Calculated properties

r2SCAN+rVV10 gives the reaction Cl(g) → Cl(surface) on initially bare Pd(110), after adsorbing 18.7 Cl per nm² (0.86 nm² cell) (remark: this method missed its lab check; a rebuilt layer, which a real surface needn't reach; its electronic state is in doubt; r2SCAN+rVV10's magnetism here may be an artefact) a mean energy of reaction for building up this coverage from zero of -2.66 eV.

PBEsol ΔSCF on r2SCAN+rVV10 geometries gives a Mg atom (in C5H5Mg; bonded to 5 C, and to O of the surface) of reacted MgCp2 (split into C5H5Mg (on O) and C5H5 (on Si)) on amorphous SiO2 after drying, with 1.4 free OH/nm² and exposed, strained Si centers (at a coverage of 0.69/nm²) (remark: not checked against measurements; one small patch, and a learned potential made the glass; the surface is metastable, as it has a lower form; other products may be lower) a core-level Mg 2p3/2 binding-energy shift (relative to Mg bonded to 10 C in gaseous MgCp2) of 0.45 eV.

PBEsol Born charges gives the cell's unreacted Si-H bonds (6, held in place) around the step Si-H* + SiMe3Cl → Si-SiMe3* + HCl on H/Si(100)-(2×1) at 1 ML coverage (one H on each dimerized Si) (1.2 nm² per periodic cell) (remark: not checked against measurements; rough, from few k-points) a total IR intensity of their stretching modes before the reaction step (electric field normal to the surface) of 81 km/mol.

ωB97M-V/SMD//B3LYP-D4 predicts that the third intermediate in the aqueous cleavage of the Si-O bond of Si(OH)F2-OSi(OH)3 (a cluster model of SiO2) by acid hydrolysis with H3O⁺ (3 further explicit waters, etchant at 1 mol/L, associative path; at this point: adduct) has a Si-O Wiberg bond order (bond to the leaving group) of 0.39, a charge of the central Si in Knizia's intrinsic atomic orbital scheme of 1.99 e and a q_IAO(leaving O) of -0.88 e.

r2SCAN gives wurtzite-type AlN with scandium substituted on 41.7% of the cation sites ((0001) film, equibiaxial strain +2%, one SQS realization, cell contents Al28Sc20N48) (remark: the same calculation in r2SCAN+rVV10 missed its lab check) an ion-clamped dielectric constant perpendicular to c of 5.18 and an optical dielectric constant along the c-axis of 5.50.

scalar-relativistic CCSD(T) gives a pair of neutral Lu and Ir atoms in vacuum (lowest-energy electronic solution found, head-on encounter, energy as ECM) (remark: not checked against measurements; lacks spin-orbit coupling, which matters here; less sure, as one determinant describes the pair poorly) a turning-point distance for a collision energy of 10 eV of 1.572 Å, a turning-point distance for a collision energy of 30 eV of 1.412 Å and a turning-point distance for a collision energy of 100 eV of 1.191 Å.

a collision-limit estimate on CCSD(T)//PBE0-D3(BJ) predicts that the gas-phase reaction SiCl3(NiPr2) → SiCl3 + NiPr2 (remark: not checked against measurements) has a log10 of an upper bound on the high-pressure rate constant in s⁻¹ at 200 °C of -24.1, a log10 of an upper bound on the high-pressure rate constant in s⁻¹ at 300 °C of -16.3 and a log10 of an upper bound on the high-pressure rate constant in s⁻¹ at 400 °C of -10.9.

HSE06 gives wurtzite AlN in which Mg replaces 18.8% of the cations and 6.25% of the N sites are left vacant for charge compensation (zero stress, one Al39Mg9N45 special quasirandom structure (SQS), single-domain) (remark: not checked against measurements) an elastic stiffness C11 of 310 GPa, an elastic stiffness C12 of 122 GPa, an elastic stiffness C13 of 102 GPa, an elastic stiffness C33 of 246 GPa and an elastic stiffness C44 of 95 GPa.

r2SCAN gives the perfect a/2⟨110⟩ edge dislocation with a ⟨110⟩ line on {001} in BP (F-43m) (Burgers vector 1/2⟨110⟩, line along ⟨110⟩, glide plane (001), core structure: 5/7 ring, dipole array with cores 15 Å apart) (remark: the same calculation in HSE06 missed its lab check; the crystal between the cell's cores is strongly sheared) a topmost filled level over both cores, measured from the top of the bulk valence band, at a bulk gap of 1.42 eV of 0.28 eV and a lowest unoccupied state above the bulk valence band maximum, over both dislocation cores, for a bulk band gap of 1.42 eV of 0.73 eV.

r2SCAN gives a Ga atom (neighbours O at 1.81, 1.86, 1.88 and 1.93 Å; nearest metal Zn at 2.93 Å; 4.47 Å from the defect) at an O vacancy (charge +1; the missing O was bonded to 3 Ga; nearest metals Ga at 1.9 Å, Ga at 2.1 Å, Ga at 2.2 Å, Zn at 2.9 Å and Ga at 3.0 Å) in amorphous Ga-Zn-O with Ga:Zn = 5:1 (remark: a learned potential made the glass; it may ionize in a larger cell; this form is never the stable one in HSE06) a s-orbital spin population in the atom's PAW sphere of 0.008 electrons, a p-projected spin density integrated over the atomic PAW sphere of 0.005 electrons and a d-orbital spin population in the atom's PAW sphere of 0.001 electrons.

HSE06 on r2SCAN geometries gives an O atom (bonded to 3 In and 1 Zn; 3.89 Å from the defect) at interstitial H (charge -1; as H on metal; nearest metals In at 1.7 Å, Ga at 3.1 Å, Ga at 3.5 Å, Zn at 3.7 Å and Ga at 3.7 Å) in low-density a-InGaZnO4 (ρ = 5.24 g/cm³) (remark: such values missed their lab check; a learned potential made the glass; usually not the lowest form at this charge; the sign means little, as η is near 1) a C_Q(¹⁷O) of -1.05 MHz.

transition-state theory on r2SCAN+rVV10 (no better than guessing on published processes) predicts that the initial uptake of (ethylcyclopentadienyl)(pyrrolyl)ruthenium with no inhibitor on clean Ru(0001) surface versus an a-HfO2 surface with 6.7 OH groups per nm² (gas-phase precursor at a pressure of 10 Pa) (remark: this method missed its lab check on sticking probabilities; first steps on ideal surfaces, not a film's selectivity; one patch of a glass that a learned potential made; this approach missed its lab check on selectivity; uptake on HfO2 may be too high; uptake on Ru(0001) may be too high) has a log10 of the ratio of the uptake rate on Ru(0001) to that on HfO2 at 150 °C of 0.0 and a log10 of the ratio of the uptake rate on Ru(0001) to that on HfO2 at 350 °C of 5.9.

r2SCAN+rVV10 gives a freestanding (111)-oriented monoclinic Hf0.5Zr0.5O2 (P21/c) thin film with a thickness of 4 cation layers (layered order with Hf and Zr each on every other plane, no surface passivation) (remark: not checked against measurements) a surface formation energy (mean of both faces) of 1.65 J m⁻², an energy with respect to the bulk monoclinic (P21/c) phase of 628.6 meV per cation and an absolute value of the vacuum-level discontinuity across the film of 0.01 eV.

r2SCAN gives one excess Li atom in hydrogenated a-Si with 10% H (q = +1, EF = Eg/2 above the VBM, average of the lowest-energy sites of all cells) (remark: not checked against measurements; a learned potential made the glass; the glass settled further in some cells) a solution energy referenced to bulk Li of -0.87 eV and a solution energy relative to a free Li atom of -2.45 eV.

ωB97M-V//ωB97X-D3(BJ) gives an intermediate in the gas-phase formation of Ga(C2H5)2(CH3) and Al(C2H5)(CH3)2 from Ga(C2H5)3 and Al(CH3)3 via ligand exchange (singlet state, after bond formation but before bond cleavage) (remark: not checked against measurements) a ΔH_298 with respect to the isolated reactants of -61.5 kJ mol⁻¹.

ωB97M-V//ωB97X-D3(BJ) gives the gas-phase ion-pair formation e⁻ + SeMe(SiH3) → Se(SiH3)⁻ + CH3⁺ + e⁻ (remark: not checked against measurements) a thermodynamic threshold energy at 0 K of 9.76 eV.

rev-vdW-DF2 predicts that In in place of one Mo atom in the top plane of the stepped Mo(321) surface has a Δz of In from the topmost clean-surface atoms (positive outward) of 0.50 Å, an In displacement from the ideal lattice site of 0.51 Å, a d_min(In–Mo) of 2.84 Å, a Bader charge of the indium atom of -0.08 e and a largest atomic displacement in the host lattice of 0.13 Å.

r2SCAN + transition-state theory predicts that an O vacancy in amorphous In-Ga oxide (In:Ga = 1:1) (180-atom sample no. 2) (remark: a learned potential made the glass; not checked against measurements; corrected for the glass's own relaxation) has a diffusion activation energy of the defect (charge state +2, 100–400 °C) of 1.21 eV and a log10 of the diffusion pre-exponential factor D0 in cm²/s, charge state +2, 100 to 400 °C of -2.0.

r2SCAN gives a freestanding 0.81-nm-diameter nanowire oriented along the [2-1-10] direction of Os (P6_3/mmc) (10 atoms/cell, 300 K, I ∥ wire axis, site-projected within atomic spheres) (remark: magnetic here, unlike the bulk, perhaps spuriously; functionals differ widely on its moments; its moments gain little, and may vanish with more k-points) a ballistic conductance projected onto the under-coordinated atoms, normalised to the total of 89.0 %.

scalar-relativistic r2SCAN gives a pair of neutral Se and Br atoms in vacuum (lowest electronic state found, unrestricted calculation) a ⟨S²⟩ value at R = 0.3 Å of 0.75, a ⟨S²⟩ value at R = 0.35 Å of 0.75, a ⟨S²⟩ value at R = 0.4 Å of 0.75, a ⟨S²⟩ value at R = 0.45 Å of 0.75, a ⟨S²⟩ value at R = 0.5 Å of 3.76 and a ⟨S²⟩ value at R = 0.6 Å of 3.76.

PBE0-D3(BJ)//ωB97X-D3(BJ) gives the removal of OH from gaseous Al(OH)3 to leave Al(OH)2 (remark: not checked against measurements) a ΔE_diss(0 K) of 5.26 eV.

r2SCAN predicts that an interstitial N2 molecule in amorphous In-Ga-Zn oxide (In:Ga:Zn = 1:1:4) (at a site beside a void where it rests at charge 0 as an N2 molecule, with N bonded to no metal, and N bonded to no metal, Fermi level at the conduction band minimum, against N2 gas) (remark: a learned potential made the glass; not checked against measurements; without dispersion; one site in one model) has a formation energy in charge state 0 of 0.30 eV.

harmonic transition-state theory on rev-vdW-DF2 predicts that the reaction Ir(acac)(CO)2* → Ir(acac)(CO)* + CO* on Si-terminated IrSi(011) (axes b < a < c) (acac: acetylacetonate) (remark: this method missed its lab check on barriers; the saddle has no imaginary mode on a rigid slab) has a log₁₀ of the forward rate constant kf (s⁻¹) at 200 °C of 8.2, a log₁₀ of the forward rate constant kf (s⁻¹) at 300 °C of 9.1, a log₁₀ of the forward rate constant kf (s⁻¹) at 400 °C of 9.7, a base-10 logarithm of the per-site reverse rate constant in s⁻¹ at 300 °C and unit coverages of 1.5 and a reactive sticking coefficient at 300 °C (log10) of 0.0.

r2SCAN+rVV10 gives a free-standing (101) film of 6 cation layers cut from tetragonal (P42/nmc) ZrO2 (indexed on a 3.6 × 3.6 × 5.2 Å cell, bare, doped with 1 Al for Zr and 1 interstitial H per 45 Å² cell, dopants in the outermost cation layer) (remark: not checked against measurements) an energy of solution of aluminum from corundum and H2O, forming monoclinic ZrO2 of -0.315 eV per Al and a change in the vacuum level difference across the slab relative to the undoped slab (surface closer to the dopants minus surface farther away) of -0.45 eV.